Computed values

BaZrP2 (R-3m), (11-20) facet, 3.9 Å thick film / TM / IP: 3.81 eV
ordered In0.5Ga0.5S (P2_1/m), (010) facet, 11.0 Å thick film / HISS / IP: 5.34 eV
Nb8Mn5Fe3 (Pm-3m) / GGA-PBEsol / magnetization M: 0.15 Bohr magnetons per atom
BaCaNi4Ge2 (P-6m2), (11-20) surface, 8.1 Å film / GGA-PBEsol / E_vac − E_F: 3.44 eV
Fe5Ni6Cu (Cmmm), Pt substituting for Ni (next to 2 Cu, 6 Fe and 4 Ni), 1 in 18 / r²SCAN / density of states within about 0.4 eV of the Fermi energy: 0.608 states/eV per atom / spin polarisation in the vicinity of the Fermi level: -56.44 % / total magnetic moment per cell: 56.9 μB / largest local spin magnetic moment μ_spin: 3.154 μB
Sr2Cu, (110)-oriented film, ~8 Å thick, outermost Cu replaced by Mg / EV93 / E_vac − E_F: 2.68 eV
TiAuAl (P6_3/mmc), (11-20) facet, 4.4 Å thick film / PBEsol+DMFT / largest lasting magnetic moment of any d shell in the paramagnetic regime: 0.471 μB / maximum equal-time d-shell moment: 1.712 μB / mass enhancement m*/m: 1.337
EuTiO3Cl (C2/m), (110) surface, 10.7 Å film / r²SCAN / IP: 6.75 eV
La4SnSe3 (I4/mmm), (100) facet, 9.2 Å thick film / HISS (remark: doubtful) / E_vac − E_F: 2.80 eV
BaMgAu2Al2 (P-3m1), (11-20) facet, 4.5 Å thick film / r²SCAN / average nearest-neighbor distance ⟨d_NN⟩: 2.746 Å / film thickness t from the outermost nuclear positions: 2.571 Å / min. internuclear distance: 2.544 Å
Co2PtNi2, (001)-oriented film, thickness ≈ 8 Å, indexed as {110} in the underlying tetragonal cell, Mn substituted for the outermost Co / GGA-PBEsol / magnetization M: 1.46 Bohr magnetons per atom
PtNi5GeSi5 (Pm), neutral Pt-on-Ni antisite defect (next to 1 Ge and 5 Si), 24-site supercell, all Δμ = 0 relative to the elemental phases / GGA-PBEsol / E_form: -0.14 eV